Calculated properties

Compound & Symmetry & Case & Functional & Remark & Bulk modulus [GPa] \\
\hline
tetragonal Al$_5$CoWTi$_3$ & P4mm, #99 & - & PET-OMat-S (machine-learned potential) & - & 133 \\
tetragonal NiPtFe$_2$N & P4/mmm, #123 & pressurized to 10 GPa & DFT-HSE06 & doubtful: the cells may be in different spin or electronic states, so their differences needn't come from the stated change & 228 \\
rhombohedral MoSrF$_6$ & R$\bar{3}$, #148 & - & CHGNet 0.3.0 (machine-learned potential) & - & 16 \\
tetragonal Bi$_2$Mg$_2$RbCs & P4mm, #99 & - & DFT-PBEsol & - & 18 \\
orthorhombic FeMnGe & Pmmn, #59 & - & MACE-MPA-0 (machine-learned potential) & - & 133 \\
orthorhombic Ti$_2$HfC & Cmmm, #65 & - & PET-OMat-S (machine-learned potential) & - & 124 \\
monoclinic Tl$_4$Sb$_3$PS$_4$ & Cm, #8 & - & PET-OMat-S (machine-learned potential) & - & 17 \\
Cu3NbS4 & I-42m & - & PET-OMAD-S (machine-learned potential) & - & 92 \\
Sc4Pd5In & P4/mmm & - & SevenNet-l3i5 (machine-learned potential) & - & 112 \\
orthorhombic PdK$_2$S$_2$ & Pbam, #55 & - & DFT-r2SCAN & - & 37 \\
tetragonal Zn$_2$PdIr$_2$FeTi$_2$ & P$\bar{4}$m2, #115 & - & DFT-r2SCAN & - & 215 \\
rhombohedral Au$_3$La$_3$AsP$_2$H$_3$ & R3, #146 & - & PET-MAD-S 1.6 (machine-learned potential) & - & 82 \\